DFT results

gas-phase dissociative electron attachment e⁻ + IrCp(CO) → IrCp⁻ + CO by ωB97M-V//ωB97X-D3(BJ) (remark: not checked against measurements; a ground state's spin is unsure) => thermochemical threshold E_th(0 K) 1.67 eV
gas-phase dissociative ionization e⁻ + GeH3(iBu) → GeH2(iBu) + H⁺ + 2 e⁻ by B2GP-PLYP-D3(BJ)//ωB97X-D3(BJ) (remark: not checked against measurements) => thermochemical threshold E_th(0 K) 17.09 eV
electron-attachment-induced cleavage of vapor-phase GeCl₂I₂ into neutral GeCl₂I and the atomic iodine anion by B2GP-PLYP-D3(BJ)//ωB97X-D3(BJ) (remark: not checked against measurements) => thermochemical threshold E_th(0 K) -0.44 eV
dissociative electron attachment to gas-phase ZrO(OH) producing ZrO⁻ and OH by ωB97M-V//ωB97X-D3(BJ) (remark: not checked against measurements) => thermochemical threshold E_th(0 K) 3.98 eV
the gas-phase ion-pair formation e⁻ + WF5(SH) → WF4(SH)⁺ + F⁻ + e⁻ by B2GP-PLYP-D3(BJ)//ωB97X-D3(BJ) (remark: not checked against measurements) => thermochemical threshold E_th(0 K) 9.59 eV
dissociative electron attachment to gas-phase InCl(NH₂)₂ producing InCl(NH₂)⁻ and NH₂ by ωB97M-V//ωB97X-D3(BJ) (remark: not checked against measurements) => thermochemical threshold E_th(0 K) 0.45 eV
GaF₂⁻ formation by electron attachment to gas-phase GaF₂Br with loss of a neutral bromine atom by B2GP-PLYP-D3(BJ)//ωB97X-D3(BJ) (remark: not checked against measurements) => thermochemical threshold E_th(0 K) 0.72 eV
the gas-phase dissociative electron attachment e⁻ + In(CF3)3 → In(CF3)2⁻ + CF3 by ωB97M-V//ωB97X-D3(BJ) (remark: not checked against measurements) => thermochemical threshold E_th(0 K) -0.42 eV
gas-phase dissociative ionization e⁻ + Rh(CO)(PMe3) → Rh(PMe3) + CO⁺ + 2 e⁻ by r2SCAN-D4//ωB97X-D3(BJ) (remark: not checked against measurements) => thermochemical threshold E_th(0 K) 15.88 eV
gas-phase electron-impact dissociative ionization e + Si₂Br₆ → SiBr₃⁺ + SiBr₃ + 2e, parent molecule: hexabromodisilane by r2SCAN-D4//ωB97X-D3(BJ) (remark: not checked against measurements) => thermochemical threshold E_th(0 K) 10.54 eV
gas-phase dissociative electron attachment e⁻ + InMe2(iPr) → InMe2⁻ + iPr by PBE0-D3(BJ)//ωB97X-D3(BJ) (remark: not checked against measurements) => thermochemical threshold E_th(0 K) 0.97 eV
formation of the PH₃⁺/Ru(CO)₃⁻ ion pair in electron collisions with free Ru(CO)₃(PH₃) molecules by ωB97M-V//ωB97X-D3(BJ) (remark: not checked against measurements) => thermochemical threshold E_th(0 K) 9.75 eV
electron-impact polar dissociation of BiO gas to O⁻ + Bi⁺ by B2GP-PLYP-D3(BJ)//ωB97X-D3(BJ) (remark: not checked against measurements; an atom's spin-orbit lowering may be too small) => thermochemical threshold E_th(0 K) 9.63 eV
gas-phase dissociative electron attachment e⁻ + InMe2(NC4H8) → InMe2⁻ + NC4H8, ligand: pyrrolidino by r2SCAN-D4//ωB97X-D3(BJ) (remark: not checked against measurements) => thermochemical threshold E_th(0 K) 1.19 eV
the gas-phase dissociative electron attachment e⁻ + SeO(OH) → SeO⁻ + OH by r2SCAN-D4//ωB97X-D3(BJ) (remark: not checked against measurements) => thermochemical threshold E_th(0 K) 1.20 eV
dissociative electron attachment to gas-phase S(NH₂)₂ producing H₂NS⁻ and NH₂ by CCSD(T)//ωB97X-D3(BJ) (remark: not checked against measurements) => thermochemical threshold E_th(0 K) 1.38 eV
Br-atom loss on electron ionization of gaseous VBr₃ (products: VBr₂⁺ + Br + 2 e⁻) by r2SCAN-D4//ωB97X-D3(BJ) (remark: not checked against measurements) => thermochemical threshold E_th(0 K) 11.72 eV
the gas-phase dissociative electron attachment e⁻ + Rh(O2CH)2 → Rh(O2CH) + O2CH⁻ by B2GP-PLYP-D3(BJ)//ωB97X-D3(BJ) (remark: not checked against measurements) => thermochemical threshold E_th(0 K) 0.41 eV
F-atom loss on electron ionization of gaseous PbOF (products: PbO⁺ + F + 2 e⁻) by CCSD(T)//ωB97X-D3(BJ) (remark: not checked against measurements) => thermochemical threshold E_th(0 K) 11.94 eV
the gas-phase ion-pair formation e⁻ + Zr(CH2Ph)Cl3 → Zr(CH2Ph)Cl2⁺ (rearranged) + Cl⁻ + e⁻ by r2SCAN-D4//ωB97X-D3(BJ) (remark: not checked against measurements) => thermochemical threshold E_th(0 K) 7.17 eV
the gas-phase dissociative electron attachment e⁻ + PHCl → PH + Cl⁻ by ωB97M-V//ωB97X-D3(BJ) (remark: not checked against measurements) => thermochemical threshold E_th(0 K) -0.18 eV
electron-attachment-induced cleavage of vapor-phase InH(OH₂) into neutral In(OH₂) and the atomic hydrogen anion by PBE0-D3(BJ)//ωB97X-D3(BJ) (remark: not checked against measurements) => thermochemical threshold E_th(0 K) 1.92 eV
dissociative electron attachment to gas-phase MoF₂(OH) producing MoF₂⁻ and OH by CCSD(T)//ωB97X-D3(BJ) (remark: not checked against measurements; a ground state's spin is unsure) => thermochemical threshold E_th(0 K) 3.02 eV
the gas-phase dissociative ionization e⁻ + SiCpCl3 → SiCpCl2⁺ + Cl + 2 e⁻ by B2GP-PLYP-D3(BJ)//ωB97X-D3(BJ) (remark: not checked against measurements) => thermochemical threshold E_th(0 K) 11.14 eV